DFT results

When SiH(NMe2)3 adsorbed on Ru(0001), with a full layer of H in fcc hollows (molecularly adsorbed at 0.99 per nm²) is calculated with r²SCAN+rVV10, the shortest adsorbate-surface H(ads)···Ru(surf) contact (non-bonded) is 2.61 Å.